Calculated properties

Ni(cyclo[C(CHCH3)CHCHCHCH])(EtCp) adsorbed on Al-terminated NiAl(100) by optB88-vdW//rev-vdW-DF2 (remark: the same calculation in rev-vdW-DF2 missed its lab check; a bond is so stretched that an adsorbate may be little more than its pieces) → formation energy relative to Ni(s), CH4(g) and H2(g) 10.02 eV
H(ads) on tetragonal WSi2(112) with Si termination and 4.8 Cl(ads) per nm² already present, surface cell area 1.24 nm² by RPBE//rev-vdW-DF2 (remark: the same calculation in rev-vdW-DF2 missed its lab check on clean surfaces) → formation energy referenced to gas-phase H2 -0.12 eV, ΔE_ads relative to the clean surface (positive = weaker adsorption) 0.40 eV
OH adsorbed on Ir(111) precovered with hexafluoroacetylacetonate at 1.9 per nm², 1.61 nm² cell, hfac: hexafluoroacetylacetonate by RPBE//rev-vdW-DF2 (remark: the same calculation in rev-vdW-DF2 missed its lab check on clean surfaces; the layer rearranges into a higher form than its reference, and a lower one may exist) → formation energy w.r.t. H2O(g) + H2(g) 0.92 eV
low-density amorphous InGaZnO4 (mass density 4.75 g/cm³) containing an F_i defect, site where it relaxes to a fluoride ion in charge state -1, F coordinated to two In atoms at 2.10 and 2.23 Å, EF at the CBM, relative to ½F2 by DD-PBE0 (remark: a learned potential made the glass; not checked against measurements; one site in one model; includes a lasting rearrangement of the glass) → ΔEf (charge -1) -4.59 eV
O interstitial in an amorphous In-Ga mixed oxide (In:Ga = 1:1 by moles of metal), at a site where it rests at charge 0 as a peroxide ion, with O bonded to Ga at 1.89 Å, In at 2.21 Å, and O bonded to In at 2.15 Å, Ga at 2.27 Å, In at 2.37 Å, Fermi level at the conduction band minimum, against ½O2 by HSE06 (remark: a learned potential made the glass; not checked against measurements, and a related check on crystals missed; one site in one model) → ΔEf (charge -2) -1.01 eV
interstitial H near the interface of pseudomorphic Al0.5Ga0.5N on GaN(0001), 6.3 Å into the Al0.5Ga0.5N from interface 1, the Ga face, (0001), of GaN against Al0.5Ga0.5N, bonded to 1 Ga + 1 N at charge +1, bonded to 2 Al + 1 Ga at charge -1, Fermi level at the VBM of GaN, against H2 molecules by r2SCAN (remark: one site in one model; not checked against measurements) → ΔEf, charge state +1 -0.10 eV
atomic H adsorbed on Si-terminated IrSi(011) (axes b < a < c) precovered with 19.1 Ir per nm², 1.57 nm² cell by r2SCAN+rVV10//rev-vdW-DF2 (remark: the same calculation in rev-vdW-DF2 missed its lab check on clean surfaces) → formation energy referenced to gas-phase H2 -0.79 eV, ΔE_ads relative to the clean surface (positive = weaker adsorption) -0.26 eV
B_C defect near the polar-face SiO2/4H-SiC interface, 1.3 Å into the 4H-SiC from interface 1, the Si face, (0001), of 4H-SiC against SiO2, at a site bonded to 4 Si, Fermi level at the VBM of 4H-SiC, against α-rhombohedral B and graphite by HISS (remark: one site in one model; not checked against measurements) → ΔEf, charge state 0 2.65 eV, ΔEf, charge state -1 3.56 eV
N-on-O substitution close to the Al2O3/Al0.25Ga0.75N(0001) heterointerface, 1.0 Å into the amorphous Al2O3 from interface 1, the Ga face, (0001), of Al0.25Ga0.75N against Al2O3, at a site bonded to 2 Al + 1 Ga, Fermi level at the VBM of Al0.25Ga0.75N, against N2 molecules and O2 molecules by HISS (remark: one site in one model; includes a wider rearrangement of the stack; not converged with the cell's size; not checked against measurements) → ΔEf, charge state +4 -0.25 eV, ΔEf, charge state +2 1.59 eV
V_O in amorphous In-Mg-Zn-O (In:Mg:Zn = 3:1:2 at. ratio), mean over sites, EF = E_CBM, vs. ½O2 by DD-PBE0 (remark: a learned potential made the glass; not checked against measurements; some of its traps are shallow in r2SCAN, and may ionise in a larger cell) → ΔEf (charge 0) 3.23 eV
one F atom replacing one O atom in amorphous In-Ga-Zn oxide (In:Ga:Zn atomic ratio 1:2:1), host O site (original neighbors: Ga 1.84 Å, Zn 1.92 Å, In 2.10 Å), Fermi level: CBM, references: 1/2 F2, 1/2 O2 by HSE06 (relaxed in HSE06) (remark: a learned potential made the glass; not checked against measurements; one site in one model; includes a lasting rearrangement of the glass) → ΔEf (charge +1) -0.80 eV
interstitial O near the interface of amorphous Al2O3 on monolayer MoS2, 5.5 Å into the amorphous Al2O3 from interface 1, bonded to 2 Al + 1 O at charge +1, bonded to 3 Al at charge -2, Fermi level at the VBM of monolayer MoS2, against O2 molecules by HSE06+D3(BJ) (remark: one site in one model; not converged with the cell's size; its depth differs with its charge; not checked against measurements) → ΔEf, charge state -2 2.39 eV
near-interface Ga vacancy, Al2O3 on As-terminated (001) In0.5Ga0.5As, 8.3 Å into the In0.5Ga0.5As from interface 1, the upper As-terminated (001) face of In0.5Ga0.5As against Al2O3, at a site bonded to 4 As, Fermi level at the VBM of In0.5Ga0.5As, against α-Ga by HSE06 (remark: one site in one model; a hybrid's energy for a metal is a doubtful reference; not checked against measurements) → ΔEf, charge state -3 4.83 eV
Ti(CH3NCH2)(N(CH3)2)2Cp adsorbed on Si/Ti-terminated C54-TiSi2(131) (axes a < b < c) by rev-vdW-DF2 (remark: this method missed its lab check; a bond is so stretched that an adsorbate may be little more than its pieces) → E_f (vs. Ti(s), CH4(g), NH3(g), H2(g)) 7.07 eV
interstitial hydrogen near the GeO2/Ge(110) heterointerface, 7.7 Å into Ge from interface 1, q=+1 bonding 2 Ge, q=-1 bonding 1 Ge, EF at VBM(Ge), H2 molecule reservoir by HISS (remark: one site in one model; its depth differs with its charge; not checked against measurements) → ΔEf, charge state -1 2.29 eV
O_i point defect near the interface of a-SiO2 on a-InGaZnO4, 4.7 Å into the amorphous InGaZnO4 from interface 1, bonded to 1 Ga + 1 In + 1 O at charge +2, bonded to 2 Ga + 2 In at charge -2, Fermi level at the VBM of amorphous InGaZnO4, against O2 molecules by r2SCAN (remark: one site in one model; the defect moves or rebonds away from this site; not checked against measurements) → ΔEf, charge state 0 0.88 eV